Calculated properties

With PBEsol, we obtain for MgCd3SeS3 (space group Amm2) an average volume per atom of 25.1 Å³ per atom.

With DD-RSH-CAM, we obtain for CsLuSSe (space group R3m) a computed band-gap energy of 3.32 eV.